With r²SCAN+rVV10, we obtain for La,V co-doped antipolar orthorhombic Pbca HfO₂ with 6.25% La and 6.25% V on the cation sites (stress-free, one quasi-random Hf28La2V2O64 cell) an effective coordination number (ECN) of La of 6.9, an average bond length lav of La of 2.372 Å, an effective coordination number (ECN) of Hf of 6.7, an average bond length lav of Hf of 2.133 Å, an effective coordination number (ECN) of V of 5.1 and an average bond length lav of V of 1.908 Å.